First-principles data

1. Cs5H4Br (No. 12): PET-OMat-S (machine-learned potential) ΔH_f -0.51 eV per atom
2. HfMoN (P3m1), P substituting for N, 1 in 9: PET-MAD-S 1.6 (machine-learned potential) substitution energy 1.18 eV
3. RhCo, thin (110)-oriented layer, slab thickness ca. 9 Å, Miller indices {100} in the underlying cubic lattice, Ni substitution at the outermost Co positions: PBEsol net magnetization 0.78 μB/atom
4. Fe2Al (No. 164): LDA density of states within about 0.2 eV of the Fermi energy 0.697 states/eV per atom, average electron speed at the Fermi level 3.804 10⁵ m/s, spin polarization near the Fermi level -2.34 %, Voigt–Reuss–Hill shear modulus 85.61 GPa, aggregate Young's modulus Y (VRH) 222.7 GPa, second-order elastic constant C11 350.6 GPa
5. V12MoWMn2 (No. 139): r2SCAN atomic volume 13.1 Å^3/atom
6. AgSn4Se5 (No. 87), (110)-oriented surface, 6.5 Å thick: HSE06 density of states within about 0.2 eV of the Fermi energy 0.331 states/eV per atom
7. MgPd2As (No. 63), (001)-oriented surface, 10.8 Å thick: r2SCAN work function Φ 3.95 eV
8. Ag2AlGaSTe3 (No. 1): PBEsol calculated energy gap 0.74 eV
9. Pb5Sn2Se7 (P-1), neutral Se vacancy (next to 5 Pb and 1 Sn), 28-atom cell, from the pure elements: optB88-vdW (remark: doubtful: it includes the strain energy of another functional's geometry) E_f 2.17 eV
10. B7P4AsSb2 (No. 8), neutral Va_B (site 5 of 7), supercell of 28 atoms: HSE06 calculated E_LUMO − E_HOMO 0.000 eV
11. InSnSb (No. 160), (11-20)-oriented surface, 8.5 Å thick: LDA density of states within about 0.2 eV of the Fermi energy 0.309 states/eV per atom
12. YScAu2Ga2, thin (11-20)-oriented layer, approximately 9 Å thick, with Hg on the outermost Au sites: HISS+SOC density of states within about 0.2 eV of the Fermi energy 0.460 states/eV per atom
13. half-Heusler NbCoGe, (110)-oriented surface, 18.0 Å thick: r²SCAN+rVV10 E_vac − E_CBM 4.25 eV
14. Ti2NbRu3 (No. 123): r2SCAN density of states within about 0.2 eV of the Fermi energy 0.522 states/eV per atom
15. ordered LaAs0.8Sb0.2 (No. 71), neutral Va_As (site 2 of 2), supercell of 50 atoms: r2SCAN density of states within about 0.4 eV of the Fermi energy 0.198 states/eV per atom
16. Sn3GeSi6 (R3m), In substituting for Sn (site 2 of 3), 1 in 12: LDA (remark: doubtful: it includes the strain energy of another functional's geometry) substitution energy 0.42 eV
17. Mg2CuAl (No. 99), (110)-oriented surface, 4.2 Å thick: PBEsol E_surf 0.97 J m⁻²
18. Ga2Al2P3As (No. 156), (11-20)-oriented surface, 7.8 Å thick: r²SCAN+D4 ionization energy 5.84 eV
19. NbCo2B2 (No. 36): SevenNet-l3i5 (machine-learned potential) lowest zone-center optical phonon frequency (negative if imaginary) 144.9 1/cm
20. Ti6In2N (P-3m1), (10-10) surface, 20.4 Å film: r2SCAN work function Φ 4.22 eV
21. Cd2MgZn5Te8 (Cm): HSE06 atomic volume 31.1 Å^3/atom
22. Ti2Pd2GaSb (No. 122), (110)-oriented surface, 4.3 Å thick: LDA (remark: doubtful: it includes the strain energy of another functional's geometry) E_surf 1.83 J m⁻²
23. Zr3IrGa5 (No. 189): PBEsol (remark: without LO-TO splitting) highest optical phonon frequency at Γ 236 1/cm
24. FeIr2Pd (No. 160), (11-20)-oriented surface, 6.7 Å thick: PBEsol net magnetization 0.68 μB/atom
25. PtAuGa2 (No. 26): PBEsol atomic volume 16.4 Å^3/atom
26. K4CdP2 (No. 166): r2SCAN incompressibility 18 GPa
27. Ba2Sr3Al5Sn (P-6m2), Ga substituting for Al (3-fold site), 1 in 20: BEEF-vdW (remark: doubtful) density of states within about 0.4 eV of the Fermi energy 0.394 states/eV per atom
28. famatinite Cu3SbS4 (No. 121), Pd_Sb, site fraction 1/4: r2SCAN density of states within about 0.4 eV of the Fermi energy 0.352 states/eV per atom
29. HgHfTiAg (No. 35): MACE-MPA-0 (machine-learned potential) second-order elastic constant C44 54.21 GPa, VRH Poisson's ratio 0.331, polycrystalline longitudinal elastic wave velocity v_l 3.466 km s⁻¹, aggregate shear-wave velocity V_S 1.744 km s⁻¹, θ_D from elastic constants 215.5 K
30. Al2BAs3 (No. 119), (100)-oriented surface, 9.4 Å thick: LDA (remark: doubtful: it includes the strain energy of another functional's geometry) E_surf 0.87 J m⁻²
31. BaNiSnGe2 (No. 107), (100)-oriented surface, 4.6 Å thick: HSE06 (remark: doubtful: it includes the strain energy of another functional's geometry) E_surf 0.69 J m⁻²
32. Ta7W5 (No. 65), Mo_W (next to 7 Ta and 7 W), site fraction 1/10: r2SCAN a 6.479 Å, b-axis length 19.55 Å, lattice parameter c 3.222 Å, avg. dopant–NN distance (14 neighbors) 2.977 Å, relative variation of the volume per atom -0.058 %